First-principles data

rhombohedral Al₂MgO₆Pb in R3; r2SCAN; volumetric mass density: 6.338 g cm⁻³; mean nearest-neighbour distance: 1.921 angstrom; cell length a: 5.091 angstrom; lattice parameter c: 13.36 angstrom; mean distance between the lead site and the 6 closest atoms: 2.192 angstrom
Be2ZnCd2SSe4 in Cm, P1 order with 50% unlike pairs; HSE06; volumetric mass density: 4.969 g cm⁻³; mean nearest-neighbour distance: 2.319 angstrom; cell length a: 6.810 angstrom; lattice constant b: 20.06 angstrom; lattice parameter c: 6.808 angstrom; conventional-cell β: 109.4 °
Co6Li2CdSi3 in Cmmm; PBEsol; volumetric mass density: 6.973 g cm⁻³; mean nearest-neighbour distance: 2.374 angstrom; cell length a: 3.856 angstrom; lattice constant b: 11.58 angstrom; lattice parameter c: 6.020 angstrom; mean distance between the lithium site and the 12 closest atoms: 2.628 angstrom
rhombohedral GaInMgO₆Si in R3; HSE06; volumetric mass density: 5.616 g cm⁻³; mean nearest-neighbour distance: 1.866 angstrom; cell length a: 4.990 angstrom; lattice parameter c: 13.70 angstrom; mean distance between the gallium site and the 6 closest atoms: 1.996 angstrom
tetragonal F₆HoKRb₂ in I4/m; PBEsol; volumetric mass density: 4.167 g cm⁻³; mean nearest-neighbour distance: 2.342 angstrom; cell length a: 6.433 angstrom; lattice parameter c: 9.417 angstrom; mean distance between the potassium site and the 6 closest atoms: 2.566 angstrom
tetragonal CrPt₃Ti₄ in P4/mmm; PBEsol; volumetric mass density: 11.72 g cm⁻³; mean nearest-neighbour distance: 2.669 angstrom; cell length a: 2.884 angstrom; lattice parameter c: 14.12 angstrom; mean distance between the platinum site and the 8 closest atoms: 2.757 angstrom
Be2Cd2Se3Te in C2; r2SCAN; volumetric mass density: 5.331 g cm⁻³; mean nearest-neighbour distance: 2.380 angstrom; cell length a: 12.41 angstrom; lattice constant b: 5.832 angstrom; lattice parameter c: 5.868 angstrom; conventional-cell β: 117.0 °
Mg2Ga in P-62c, at 8 GPa; PBEsol; volumetric mass density: 3.789 g cm⁻³; mean nearest-neighbour distance: 2.725 angstrom; distance from gallium to the furthest atom in its first coordination sphere: 2.861 angstrom; volumetric strain: -12.14 % [experiment: Mg2Ga (P-62c) at ambient pressure: density = 3.25 g/cm³ (single crystal, X-ray density)]
LiCe2OsO6 in P21/c; PBEsol; volumetric mass density: 8.324 g cm⁻³; mean nearest-neighbour distance: 2.056 angstrom; cell length a: 5.230 angstrom; lattice constant b: 5.860 angstrom; lattice parameter c: 9.113 angstrom; conventional-cell β: 125.0 °
trigonal BaCoO₆Sc in P312; r2SCAN; volumetric mass density: 4.184 g cm⁻³; mean nearest-neighbour distance: 1.945 angstrom; cell length a: 5.262 angstrom; lattice parameter c: 5.580 angstrom; mean distance between the cobalt site and the 6 closest atoms: 1.822 angstrom
orthorhombic Ag₂TiV₃Zr₆ in Cmmm; PBEsol (remark: doubtful); volumetric mass density: 7.170 g cm⁻³; mean nearest-neighbour distance: 2.854 angstrom; cell length a: 6.501 angstrom; lattice constant b: 21.14 angstrom; lattice parameter c: 6.496 angstrom
tetragonal GdMnRuSn₂ in I4̄m2; PBEsol; volumetric mass density: 8.904 g cm⁻³; mean nearest-neighbour distance: 2.729 angstrom; cell length a: 4.183 angstrom; lattice parameter c: 11.74 angstrom; mean distance between the tin site and the 5 closest atoms: 2.635 angstrom
ZnSnS in P3m1; r2SCAN; volumetric mass density: 5.778 g cm⁻³; mean nearest-neighbour distance: 2.604 angstrom; cell length a: 3.693 angstrom; mean distance between the zinc site and the 6 closest atoms: 2.684 angstrom
tetragonal O₄SbV in I4₁/a; r2SCAN; volumetric mass density: 5.493 g cm⁻³; mean nearest-neighbour distance: 1.838 angstrom; cell length a: 5.044 angstrom; lattice parameter c: 11.25 angstrom; mean distance between the antimony site and the 8 closest atoms: 2.372 angstrom [experiment: O4SbV (P42/mnm): density = 5980 kg/m³]
trigonal Br₂ClK₃ in P3̄m1; HSE06; volumetric mass density: 2.453 g cm⁻³; mean nearest-neighbour distance: 3.263 angstrom; cell length a: 4.635 angstrom; lattice parameter c: 11.37 angstrom; mean distance between the potassium site and the 6 closest atoms: 3.280 angstrom
Co6NiTa2Sn2 in P3m1; r2SCAN; volumetric mass density: 11.25 g cm⁻³; mean nearest-neighbour distance: 2.440 angstrom; cell length a: 4.128 angstrom; lattice parameter c: 10.12 angstrom; mean first-shell distance at the Sn site: 2.652 angstrom
monoclinic As₂CaGeO₈ in C2/m; r2SCAN; volumetric mass density: 4.338 g cm⁻³; mean nearest-neighbour distance: 1.760 angstrom; cell length a: 7.888 angstrom; lattice constant b: 5.381 angstrom; lattice parameter c: 7.051 angstrom; conventional-cell β: 92.42 °
TiNi4Ga3 in I4/mmm; r2SCAN; volumetric mass density: 8.375 g cm⁻³; mean nearest-neighbour distance: 2.502 angstrom; cell length a: 4.121 angstrom; lattice parameter c: 11.48 angstrom; mean first-shell distance at the Ga site: 2.638 angstrom
monoclinic PtS₂Te₂Ti in P2/m; rev-vdW-DF2; volumetric mass density: 6.782 g cm⁻³; mean nearest-neighbour distance: 2.530 angstrom; cell length a: 6.060 angstrom; lattice constant b: 3.547 angstrom; lattice parameter c: 6.613 angstrom; conventional-cell β: 104.4 °
tetragonal O₇SiSr₃Ti in I4mm; HSE06; volumetric mass density: 5.208 g cm⁻³; mean nearest-neighbour distance: 2.030 angstrom; cell length a: 3.811 angstrom; lattice parameter c: 19.79 angstrom; mean distance between the silicon site and the 6 closest atoms: 1.853 angstrom
orthorhombic CaO₃Ti in Amm2; PBEsol; volumetric mass density: 3.917 g cm⁻³; mean nearest-neighbour distance: 1.962 angstrom; cell length a: 3.824 angstrom; lattice constant b: 5.429 angstrom; lattice parameter c: 5.552 angstrom; mean distance between the calcium site and the 12 closest atoms: 2.750 angstrom [experiment: CaO3Ti (Pnma): density = 3.98 g/cm³ (298 K)]
rhombohedral Al₃B₂NP₄ in R3m; HSE06; volumetric mass density: 2.735 g cm⁻³; mean nearest-neighbour distance: 2.006 angstrom; cell length a: 3.420 angstrom; lattice parameter c: 43.25 angstrom; mean distance between the boron site and the 4 closest atoms: 2.042 angstrom
cubic C₃MnN₃Rb in Fm3̄m; PBEsol; volumetric mass density: 2.956 g cm⁻³; mean nearest-neighbour distance: 1.571 angstrom; cell length a: 9.938 angstrom; mean distance between the rubidium site and the 24 closest atoms: 3.563 angstrom
monoclinic AuNiS₂ in C2/c; PBEsol; volumetric mass density: 8.018 g cm⁻³; mean nearest-neighbour distance: 2.242 angstrom; cell length a: 14.21 angstrom; lattice constant b: 3.393 angstrom; lattice parameter c: 5.781 angstrom; conventional-cell β: 108.0 °
cubic NbRhV₄ in F4̄3m, uniaxial [001] strain of +1.5%; r2SCAN; volumetric mass density: 7.741 g cm⁻³; mean nearest-neighbour distance: 2.597 angstrom; shortest bond length from Rh to its first coordination sphere: 2.888 angstrom; distance from rhodium to the furthest atom in its first coordination sphere: 3.031 angstrom; average strain perpendicular to the loading direction: -0.526 %
cubic Cr₄MgMo in F4̄3m; r2SCAN; volumetric mass density: 6.938 g cm⁻³; mean nearest-neighbour distance: 2.532 angstrom; cell length a: 6.799 angstrom; mean distance between the magnesium site and the 16 closest atoms: 2.849 angstrom
monoclinic CdIn₂Te₂ in P2₁/m; PBEsol; volumetric mass density: 6.707 g cm⁻³; mean nearest-neighbour distance: 2.907 angstrom; cell length a: 6.459 angstrom; lattice constant b: 4.242 angstrom; lattice parameter c: 10.91 angstrom; conventional-cell β: 98.34 °
He in Fm-3m, at 4 GPa; HSE06+D3; volumetric mass density: 0.787 g cm⁻³
Mn3CdGe2 in P6/mmm; PBEsol; volumetric mass density: 7.406 g cm⁻³; mean nearest-neighbour distance: 2.489 angstrom; cell length a: 5.368 angstrom; lattice parameter c: 3.796 angstrom; mean distance between the cadmium site and the 6 closest atoms: 2.684 angstrom
monoclinic C₂Cl₃N in P2₁/c, pressure: 1.5 GPa; r²SCAN+D3(BJ); volumetric mass density: 2.162 g cm⁻³; mean nearest-neighbour distance: 1.513 angstrom; mean first-shell distance at the Cl site: 1.774 angstrom
orthorhombic Al₃As₂BSb₂ in Cmm2; r2SCAN; volumetric mass density: 4.310 g cm⁻³; mean nearest-neighbour distance: 2.345 angstrom; cell length a: 8.047 angstrom; lattice constant b: 8.117 angstrom; lattice parameter c: 5.724 angstrom; mean first-shell distance at the Sb site: 2.337 angstrom
monoclinic BaLaNiO₆P in Cm; PBEsol; volumetric mass density: 6.923 g cm⁻³; mean nearest-neighbour distance: 1.939 angstrom; cell length a: 9.322 angstrom; lattice constant b: 5.387 angstrom; lattice parameter c: 5.410 angstrom; conventional-cell β: 125.4 °